DFT results

Within PBEsol, LiTi2V3O12 (Cmcm) is found to have a net magnetization of 0.00 μB/atom.

La2IrO4 (I4/mmm) was studied in r²SCAN, where its density ρ equals 8.49 g/cc, its cohesive energy equals 6.50 eV atom⁻¹ and its N(E_F) equals 0.198 per eV per atom.

monoclinic Mg4ZnO5 (C2/m, monoclinic) was studied in HSE06, where its calculated minimum direct band gap equals 5.76 eV.

Within r2SCAN+rVV10, tetragonal Cs7O2Te (I4/mmm, tetragonal) is found to have an exfoliation energy per unit area of 9.0 meV/Å².

tetragonal SrZrN2 (P4/nmm, tetragonal) was studied in r²SCAN, where its density ρ equals 5.05 g/cc, its energy relative to competing phases equals -88 meV/atom and its cohesive energy equals 5.83 eV atom⁻¹.

Within r²SCAN, tetragonal La6Zn2O6Te2Se3 (I-4m2, tetragonal) is found to have a mean atomic volume of 21.9 A^3/atom.

Within RPA on RPBE's orbitals, for r2SCAN's lowest face, orthorhombic VW (Imma, orthorhombic) is found to have a γ_RPA of 3.37 J/m².

hexagonal Ti3TaO3N (P-62m, hexagonal) was studied in r²SCAN, where its mean atomic volume equals 10.5 A^3/atom.

cubic CsK7 (Fm-3m, cubic) was studied in r²SCAN, where its density ρ equals 1.03 g/cc, its energy relative to competing phases equals 11 meV/atom, its cohesive energy equals 0.82 eV atom⁻¹ and its N(E_F) equals 0.87 per eV per atom.

monoclinic Co2Sn3 (C2/c, monoclinic) was studied in r²SCAN, where its E_f equals 0.14 eV atom⁻¹.

monoclinic Sm2MnInO6 (P2_1/c, monoclinic) was studied in r2SCAN+U, where its compression modulus equals 147 GPa.

Within PBEsol, anatase-type ZrO2 (I4_1/amd, tetragonal) is found to have a density ρ of 4.81 g/cc and an energy relative to competing phases of 52 meV/atom. In experiments on ZrO2 (α, monoclinic, P21/c), the density is 5.68 g/cm³ (293 K).

Within r²SCAN, triclinic Ba4TaN4 (P-1, triclinic) is found to have a net magnetization of 0.00 μB/atom.

monoclinic Ca2IrTaO6 (P2_1/c, monoclinic) was studied in PBEsol, where its elastic shear modulus equals 77 GPa and its E-modulus equals 204 GPa.

The (100) surface of KSc3O5 (Pnma) was studied in r2SCAN+rVV10, where its ionisation energy equals 5.07 eV.

Within r²SCAN, SrLa2Sb5Se4S8 (P1) is found to have an E_f of -0.99 eV atom⁻¹.

triclinic NiAl3Si2O10 (P-1, triclinic) was studied in HSE06, where its calculated E_gap equals 2.89 eV.

rhombohedral Ca2AuO2Cl (R-3m, rhombohedral) was studied in r²SCAN, where its net magnetization equals 0.00 μB/atom.

D019 LaAl3 was studied in r²SCAN, where its signed spin polarisation of the current (majority +, minority −) equals 0.00 %, its smallest principal plasma frequency equals 2.65 eV, its largest principal value of the plasma frequency tensor equals 4.79 eV, its ρλ equals 24.3 10⁻¹⁶ Ω m², its minimum ρλ over the transport axes equals 13.0 10⁻¹⁶ Ω m² and its highest ρλ among the transport axes equals 42.5 10⁻¹⁶ Ω m².

Within r²SCAN, tetragonal Tb5SiSe4 (I4/m, tetragonal) is found to have an elongation ratio of the Wulff shape of 1, an ECS flatness of 1.01, a Wulff area fraction of the main facet family of 52 %, an average surface energy of the equilibrium crystal shape of 0.69 J/m², a 5 nm particle formation energy of -1.754 eV atom⁻¹ and a Wulff crystal sphericity of 0.83.

Within r2SCAN+rVV10, Tl4Hf5O12 (P-3) is found to have an E_f of -2.83 eV atom⁻¹.

Within r²SCAN, a neutral N vacancy defect (VN) in trigonal Li13W15N28 (P-3, trigonal) is found to have a vacancy-induced change in total magnetic moment of 0.00 Bohr magnetons.

monoclinic NaUVO6 (P2_1/c, monoclinic) was studied in r²SCAN, where its mean atomic volume equals 14.4 A^3/atom.

Cd4Te2SeS (R3m) was studied in r2SCAN+rVV10, where its mean atomic volume equals 30.5 A^3/atom.